Calculated properties

r2SCAN gives SrGa2B2O7 (Cmcm) (evaluated at temperature T = 300 K) a frequency below which heat is carried in 100 nm grains (50%) of 84 cm-1.